DFT results

Formula, Space group, Functional, Result
Ta4Nb3Co6, R-3m, DFT (r2SCAN), occupation n_5d per Ta atom 4.0; Ta 5d-band center vs. EF (occupied states) -2.39 eV; occupation n_4d per Nb atom 4.4; Nb 4d-band center vs. EF (occupied states) -2.57 eV; occupation n_3d per Co atom 7.8; Co 3d-band center vs. EF (occupied states) -2.22 eV
ZrFeAl, Imma, DFT (r2SCAN), occupation n_4d per Zr atom 3.1; Zr 4d-band center vs. EF (occupied states) -1.84 eV; occupation n_3d per Fe atom 6.7; Fe 3d-band center vs. EF (occupied states) -2.43 eV; occupation n_3p per Al atom 2.5; Al 3p-band center vs. EF (occupied states) -2.98 eV
La2CoSi, P2_1/m, DFT (r2SCAN), occupation n_5d per La atom 2.2; La 5d-band center vs. EF (occupied states) -1.78 eV; occupation n_4f per La atom 0.2; La 4f-band center vs. EF (occupied states) -1.34 eV; occupation n_3d per Co atom 7.9; Co 3d-band center vs. EF (occupied states) -1.63 eV
Ni5Zn2, Cccm, DFT (r2SCAN), occupation n_3d per Ni atom 8.9; Ni 3d-band center vs. EF (occupied states) -1.86 eV; occupation n_3d per Zn atom 10; Zn 3d-band center vs. EF (occupied states) -7.20 eV
C4H21NO6, P2_1/m, r²SCAN+rVV10, occupation n_2p per N atom 3.7; centre of gravity of the occupied N 2p states with respect to the top of the valence band -3.83 eV
BaMgPdGa2, Imm2, DFT (r2SCAN), occupation n_5p per Ba atom 5.9; Ba 5p-band center vs. EF (occupied states) -13.43 eV; occupation n_4d per Pd atom 9.5; Pd 4d-band center vs. EF (occupied states) -2.97 eV; occupation n_4s per Ga atom 1.4; Ga 4s-band center vs. EF (occupied states) -5.99 eV
Ca5Ge2As2, Cmce, r²SCAN+rVV10, occupation n_4p per As atom 4.9; centre of gravity of the occupied As 4p states with respect to the top of the valence band -1.63 eV
C20H22Br2I2N8O4S2, P-1, r²SCAN+rVV10, occupation n_2p per N atom 3.6; centre of gravity of the occupied N 2p states with respect to the top of the valence band -5.54 eV; occupation n_3p per S atom 1.5; centre of gravity of the occupied S 3p states with respect to the top of the valence band -7.42 eV; occupation n_5p per I atom 5.0; centre of gravity of the occupied I 5p states with respect to the top of the valence band -1.24 eV
Ti2VPt5, Ibam, DFT (r2SCAN), occupation n_3d per Ti atom 2.8; Ti 3d-band center vs. EF (occupied states) -2.61 eV; occupation n_3d per V atom 3.8; V 3d-band center vs. EF (occupied states) -2.06 eV; occupation n_5d per Pt atom 8.9; Pt 5d-band center vs. EF (occupied states) -3.93 eV
Y6Fe, Pnma, DFT (r2SCAN), occupation n_4d per Y atom 2.0; Y 4d-band center vs. EF (occupied states) -1.17 eV; occupation n_3d per Fe atom 7.0; Fe 3d-band center vs. EF (occupied states) -1.63 eV
NiNb2O6, P4_2/mnm, r²SCAN+U, occupation n_3d per Ni atom 8.2; centre of gravity of the occupied Ni 3d states with respect to the top of the valence band -2.45 eV; occupation n_4d per Nb atom 2.4; centre of gravity of the occupied Nb 4d states with respect to the top of the valence band -4.04 eV; occupation n_2p per O atom 4.9; centre of gravity of the occupied O 2p states with respect to the top of the valence band -2.70 eV
MnRuIr4, Pmmm, DFT (r2SCAN), occupation n_3d per Mn atom 5.6; Mn 3d-band center vs. EF (occupied states) -3.05 eV; occupation n_4d per Ru atom 7.2; Ru 4d-band center vs. EF (occupied states) -3.27 eV; occupation n_5d per Ir atom 7.9; Ir 5d-band center vs. EF (occupied states) -3.81 eV
YbRh2Ge2, I4/mmm, DFT (r2SCAN), occupation n_4s per Ge atom 1.3; Ge 4s-band center vs. EF (occupied states) -9.61 eV; occupation n_4p per Ge atom 2.7; Ge 4p-band center vs. EF (occupied states) -3.90 eV
Mn2C, Pnnm, DFT (r2SCAN), occupation n_3d per Mn atom 5.6; Mn 3d-band center vs. EF (occupied states) -2.56 eV; occupation n_2p per C atom 3.5; C 2p-band center vs. EF (occupied states) -5.16 eV
CePuAl4, F-43m, DFT (r2SCAN), occupation n_5d per Ce atom 2.5; Ce 5d-band center vs. EF (occupied states) -2.14 eV; occupation n_4f per Ce atom 1.1; Ce 4f-band center vs. EF (occupied states) -0.49 eV; occupation n_6d per Pu atom 2.5; Pu 6d-band center vs. EF (occupied states) -2.42 eV
SrPdNpSe3, P2_1/m, r²SCAN+rVV10, occupation n_4d per Pd atom 9.2; Pd 4d-band center vs. EF (occupied states) -2.38 eV; occupation n_6d per Np atom 2.2; occupation n_5f per Np atom 4.1; Np 5f-band center vs. EF (occupied states) -0.89 eV; occupation n_4p per Se atom 4.7